DFT results

crystal  system  functional  remark  result
bare NiSi(010), in the setting Pnma, whose b is the shortest axis  surface Ni atom (bonded to H and 5 Si, and to Si of the adsorbate; 0.2 Å above the adsorbate-free surface's top heavy atom) beside intact adsorbed SiH3, coverage 0.89 per nm²  PBEsol ΔSCF on r2SCAN+rVV10 geometries  its lab check passed, but had no case like this; the thin slab distorts; the surface is metastable, as it has a lower form; its calibration, in a metal, may not carry over; at best metastable, as a reacted form is lower  core-level Ni 2p3/2 binding energy (from the Fermi level, calibrated to one measured line) 853.15 eV
a-In–Ga–Zn–O with cation ratio In:Ga:Zn = 5:1:6  H atom (of a hydroxyl; nearest O at 0.998 and 1.73 Å; its O has Zn at 2.10 Å (which has 4 O), In at 2.28 Å (5 O), In at 2.36 Å (6 O)) at interstitial H (charge +1; as a hydroxyl; nearest metals Zn at 2.5 Å, In at 2.6 Å, In at 2.7 Å, In at 3.1 Å and Ga at 3.2 Å)  LAK on r2SCAN geometries  such values missed their lab check, which had only other elements; a learned potential made the glass  quadrupole coupling C_Q of ²H 0.199 MHz; field-gradient asymmetry η 0.05